Simulation summary

| Crystal | System | Theory | Remark | Result |
|---|---|---|---|---|
| α-cristobalite SiO₂(101) surface with 4.9 single silanol groups per nm² | band of the antisymmetric Si-C stretch of CH3 bonded to Si (mixed with the motion of the slab's own bonds; rock of CH3 bonded to Si; 2 modes per cell) at the reacting site before the step O-SiMe3* + HfCl4 → O-HfCl3* + SiMe3Cl (earlier: SiMe3(NMe2) binds at O-H and loses NMe2 as HNMe2), 1.6 nm² supercell | DFT (PBEsol) | not checked against measurements; less sure, as it couples to atoms that were held; rough, from few k-points | infrared intensity per cell, sum of the two in-plane polarizations 260 km/mol |
| bare Ru(0001) | band of the symmetric C-H stretch of CH3 bonded to C (one mode per cell) at the reacting site before the step Et* → CH2=CH2* + H* (earlier: Et is adsorbed alone), 1.0 nm² cell | r2SCAN+rVV10 | not checked against measurements | absolute IR intensity A per cell (E-field perpendicular to the surface) 15 km/mol |
| Si(100)-(2×1), with one H on each dimer atom | band of the C-O stretch of O bonded to C and Ir (mixed with the C-C stretch of CH bonded to two C; the higher in wavenumber of 2 such; 2 modes per cell) at the reacting site after the step Si-H* + Ir(acac)3 → Si-Ir(acac)2* + Hacac, 1.2 nm² cell | DFT (PBEsol) | not checked against measurements; the product may have lower forms | absolute IR intensity A per cell (E-field perpendicular to the surface) 25 km/mol |
| hydroxylated (1̄11) surface of monoclinic HfO₂ with 2.3 terminal OH/nm² and 2.3 bridging OH/nm² | band of the bend of OH bonded to Hf (one mode per cell) at the reacting site before the step O-H* + Ru(EtCp)(dmpd) → O-Ru(EtCp)* + Hdmpd (dmpd = 2,4-dimethylpentadienyl), 1.3 nm² supercell | r2SCAN+rVV10 | not checked against measurements | absolute IR intensity A per cell (E-field perpendicular to the surface) 27 km/mol |